{"formula": "MgTl2CrF7", "sg": "Ima2, No. 46", "xc": "r2SCAN meta-GGA", "magnetic moment [μB/atom]": 0.3}